Computed values

## Sn5S4Se (R-3m)
r2SCAN+rVV10 results
formation enthalpy: -0.5 eV per atom

## Ge3SnSeTe3 (P4/mmm)
HSE06 hybrid DFT results
lowest zone-center optical phonon frequency (negative if imaginary): -122.9 cm⁻¹